Calculated properties

When the gas-phase reaction IrBr3 → IrBr2 + Br is calculated with ωB97M-V//PBE0-D3(BJ) (remark: not checked against measurements; a ground state's spin is unsure; spin-orbit coupling is treated only roughly), the bond dissociation enthalpy at 298 K is 176.4 kJ/mol, the Gibbs energy of reaction at 298 K and 1 bar is 145 kJ/mol, the Gibbs energy of reaction at 500 K and 1 bar is 124 kJ/mol and the Gibbs energy of reaction at 700 K and 1 bar is 102 kJ/mol. We ran CCSD(T)//PBE0-D3(BJ) on the gas-phase reaction GaCl3(NCMe) → GaCl3 + MeCN (NCMe: acetonitrile) and found that its bond dissociation enthalpy at 298 K is 85.7 kJ/mol. When the gas-phase reaction BF3(thf) → BF3 + THF (thf: tetrahydrofuran) is calculated with ωB97M-V//PBE0-D3(BJ) (remark: this method missed its lab check), the bond dissociation enthalpy at 298 K is 72.4 kJ/mol, the Gibbs energy of reaction at 298 K and 1 bar is 24 kJ/mol, the Gibbs energy of reaction at 500 K and 1 bar is -10 kJ/mol and the Gibbs energy of reaction at 700 K and 1 bar is -42 kJ/mol. When the gas-phase reaction GeCl3(NHEt) → GeCl3 + NHEt is calculated with r2SCAN-D4//PBE0-D3(BJ) (remark: not checked against measurements), the bond dissociation enthalpy at 298 K is 295.7 kJ/mol. We ran ωB97M-V//PBE0-D3(BJ) on the gas-phase reaction P(NEt2)3 → P(NEt2)2 + NEt2 (remark: not checked against measurements) and found that its bond dissociation enthalpy at 298 K is 281.4 kJ/mol, its Gibbs energy of reaction at 298 K and 1 bar is 214 kJ/mol, its Gibbs energy of reaction at 500 K and 1 bar is 168 kJ/mol and its Gibbs energy of reaction at 700 K and 1 bar is 123 kJ/mol. We ran ωB97M(2)//PBE0-D3(BJ) on the gas-phase reaction BMe2(iBu) → BMe2 + iBu (remark: not checked against measurements) and found that its bond dissociation enthalpy at 298 K is 426.9 kJ/mol. When the gas-phase reaction RhCp(chd) → RhCp + chd (chd: 1,3-cyclohexadiene) is calculated with ωB97M(2)//PBE0-D3(BJ) (remark: not checked against measurements), the bond dissociation enthalpy at 298 K is 371.5 kJ/mol. We ran r2SCAN-D4//PBE0-D3(BJ) on the gas-phase reaction WF3(OH)3 → WF3(OH)2 + OH (remark: not checked against measurements) and found that its bond dissociation enthalpy at 298 K is 385.8 kJ/mol.